First-principles data

1. Ta2CoB2 [P4/mbm], (201) surface: r2SCAN WF 4.58 eV
2. Ti-V compound TiV5 [P-1, no. 2], (111) surface: r2SCAN WF 3.86 eV